Calculated properties

HfGaAlTl [F222] | LDA (remark: doubtful: it includes the strain energy of another functional's geometry) | mixing enthalpy with respect to I4/mmm HfGaAl2 and I4/mmm HfGaTl2 3.870 meV per atom